crystal	space group	system	theory	remark	ΔHf [eV atom⁻¹]
Mo2TaV3C4	P-3m1	-	DFT-r2SCAN	-	-0.33
Cd6Se4TeS	C222	-	SevenNet-l3i5 (machine-learned potential)	-	-0.60
In3Ga3Se4Te2	-	sheet	DFT-PBEsol	-	-0.40
Sn2BiSbS5	Cmc21	-	DFT-r2SCAN	-	-0.30
Al2O	I41/amd	-	DFT-PBEsol	-	-1.16
ordered BaAg2SnSe0.5S2.5Te	P1	-	PET-OMat-S+D3(BJ) (machine-learned potential)	-	-0.73
RbKH2I4	I422	I422 order with 33% unlike pairs	DFT-HSE06	-	-0.88
Ca3Ag2Sn2As4	P-3m1	-	TM	doubtful: it includes the strain energy of another functional's geometry	-0.61
Ni3Al3Si	R-3m	-	DFT-PBEsol	-	-0.53
SrNi4O8	R-3m	-	DFT-PBEsol	-	-1.22
HF3	P21/m	-	DFT (LDA)	doubtful: it relaxed to a cell whose proportions differ from the given one's by over 8%	-0.93
C6H14AgN4O12	P-1	-	HSE06+D3(BJ)	doubtful: it includes the strain energy of another functional's geometry	-0.79